A Cl substitutional on O adjacent to a Li substitutional on Ga in β-Ga2O3 (C2/m) (charge: 0 e, spin: 1/2, sites: Ga (CN = 4, mean d(Ga–O) = 1.84 Å) and O (CN = 3, mean d(O–Ga) = 1.91 Å), approx. symmetry: C1) was studied in PBEsol on HSE06 geometries, where its summed spin population Σρ(Cl) equals 0.02 electrons, its summed spin population Σρ(Ga) equals -0.02 electrons, its summed spin population Σρ(Li) equals 0.00 electrons and its summed spin population Σρ(O) equals 1.00 electrons.
vacancy-compensated Ga-doped Pca2₁ ZrO2, Ga on 6.25% of cation sites and vacancies on 1.56% of O sites ((111) epitaxial film, biaxial strain of +2%, alloy modelled by one Zr30Ga2O63 SQS, spatially uniform switching by oxygen transit through the metal planes, via Pbcm) was studied in HSE06 on r²SCAN+rVV10 geometries, where its theoretical bandgap energy (at the transition state) equals 4.97 eV.
A Si atom (bonded to 1 H at 1.68 Å and 4 Si at 2.35 to 2.51 Å; bonded to the added H; 7.8 Å into the Si from the other interface) at interstitial H (charge -1; 8.8 Å into the Si from the interface) in a stack of SiO2 on Si(001) under 1.5% biaxial tension was studied in PBEsol ΔSCF on HSE06 geometries (remark: atoms' shifts narrowly missed their lab check; one small model of the interface; the frozen core made Si's shifts 12% too large in test molecules), where its defect-induced shift in the Si 2p binding energy of the same atom equals -0.41 eV, its Si 2p initial-state shift referenced to the same atom without the defect equals -0.42 eV and its ΔEB^final(Si 2p), screening term only, vs. the same atom without the defect equals 0.01 eV.
An O atom (bonded to 1 In and 3 Zn at 1.95 to 2.10 Å) in amorphous indium gallium zinc oxide with an atomic ratio of In:Ga:Zn = 2:1:2 (pristine, quenched model 5) was studied in HSE06 on r²SCAN geometries (remark: such values missed their lab check; a learned potential made the glass), where its C_Q(¹⁷O) equals 2.15 MHz.
Within HSE, a N substitutional on O adjacent to a missing In atom in Ga1 In1 O4 Zn1 (P2/m) (Ga and Zn ordered in rows, charge -1, spin 1/2, on the In site with 6 O at a mean 2.19 Å and the O site with 1 Ga and 3 In at a mean 2.15 Å, about C1 symmetry, nucleus: Ga with 4 O at 1.83 to 2.09 Å and 1 N at 2.00 Å, 2.0 Å from the atom with the most spin) (remark: this charge is never the stable one; the isotropic part lacks core polarization) is found to have a ⁶⁹Ga isotropic hyperfine coupling of -76.2 MHz and an axial hyperfine coupling constant b of ⁶⁹Ga (with A∥ = a + 2b) of 2.43 MHz.
a shorted capacitor of polar (Pca21) ZrO2 (001) between W(110) electrodes (8 cation planes thick, bcc W strained to fit the film, abrupt single-domain model, polarization counted from cubic fluorite, with 1/2 H added for each outermost cation at its top interface, polarized toward the top interface) was studied in LDA on r²SCAN+rVV10 geometries (remark: the same calculation in HSE06 missed its lab check), where its electron Schottky barrier height with polarization pointing away from the interface equals 1.27 eV, its electron barrier height for polarization directed toward the interface equals 1.41 eV, its depth of the valence-band maximum below the electrode Fermi level (P away from the interface) equals 2.54 eV and its hole Schottky barrier height with polarization pointing toward the interface equals 2.40 eV.
Within r²SCAN, an O atom (neighbours Ga at 1.82 Å (which has 4 O), In at 2.10 Å (6 O), In at 2.17 Å (3 O); 2.78 Å from the defect) at an O vacancy with one H 3.0 Å away (charge 0; as H on metal; the missing O was bonded to 2 Ga and 1 Zn; the metals nearest to the vacant site are Zn at 2.1 Å, In at 2.1 Å, In at 2.5 Å, Ga at 3.2 Å and Ga at 3.6 Å) in amorphous In-Ga-Zn oxide (In:Ga:Zn = 2:3:1) (remark: not checked against measurements; a learned potential made the glass; this form is never the stable one in HSE06) is found to have an isotropic component of the ¹⁷O hyperfine tensor of -65.8 MHz, a principal value of A(¹⁷O) with the smallest magnitude of -55.8 MHz, an intermediate-magnitude principal value of the ¹⁷O hyperfine tensor of -55.9 MHz and a principal ¹⁷O HFCC (largest in magnitude) of -85.5 MHz.
Within HSE, an interstitial O atom in rhombohedral AlF3 (remark: a lower state may be missing; the guest may have taken a host atom's site; a charge may not be stable; the host's gap may be too narrow; this method missed its lab check) is found to have a (−/2−) defect level above the top of the valence band of 6.34 eV and a (−/2−) defect level below the bottom of the conduction band of 4.21 eV.
an ordinary O atom close to the interface between amorphous Al2O3 and the underlying SnO(001) (3.8 Å into the amorphous Al2O3 from interface 1, total charge +1, reaction: O-H → H on another O, sought towards the channel's middle) was studied in r²SCAN+rVV10 (remark: one path at one site in one model; only H's modes are counted; not checked against measurements), where its forward-barrier shift from zero-point motion with hydrogen equals -0.119 eV, its ZPE correction to the forward barrier (D) equals -0.084 eV, its ZPVE correction to the reverse reaction barrier with H equals -0.099 eV, its zero-point contribution to the barrier of the back reaction with deuterium equals -0.070 eV, its ΔZPE of reaction for H equals -0.020 eV and its reaction-energy shift from zero-point motion for ²H equals -0.014 eV.
the reaction Ru(C2H5)Cp(CO)2* + O* → Ru(cyclo[CCHCHCHCH])(C2H5)(CO)2* + OH* on Ru(10-11) was studied in harmonic transition-state theory on optB88-vdW//rev-vdW-DF2 (remark: the same calculation in rev-vdW-DF2 missed its lab check on barriers; a ligand is bound by another atom than usual; an adsorbate's ring lies on the surface, and has nearly left its metal), where its log10 of the reverse rate coefficient in s⁻¹ per surface site at 300 °C, for unit coverages of the reacting species equals -2.9.
A Ga atom (bonded to 4 O; 3.96 Å from the defect) at interstitial H (charge -1; as a hydroxyl; nearest metals Ga at 2.3 Å, Ga at 2.5 Å, Ga at 2.5 Å, Ga at 2.9 Å and In at 3.3 Å) in amorphous indium gallium zinc oxide with an atomic ratio of In:Ga:Zn = 1:4:1 was studied in HSE06 on r²SCAN geometries (remark: such values missed their lab check; a learned potential made the glass; metals trap two of the electrons, and in HSE06 such forms are almost never as stable as charge +1; includes a lasting rearrangement of the glass), where its quadrupole interaction constant C_Q of the ⁷¹Ga nucleus equals -13.1 MHz.
An O atom (bonded to 1 In and 3 Zn; 2.78 Å from the defect) at an O vacancy holding one H (charge +1; as H on metal; the missing O was bonded to 1 Ga and 3 Zn; nearest metals Ga at 1.8 Å, Zn at 2.0 Å, Zn at 2.3 Å, Zn at 2.8 Å and Ga at 3.4 Å) in amorphous indium gallium zinc oxide with an atomic ratio of In:Ga:Zn = 1:3:6 was studied in r²SCAN (remark: such values missed their lab check; a learned potential made the glass), where its C_Q(¹⁷O) equals -1.60 MHz and its EFG asymmetry parameter η equals 0.89.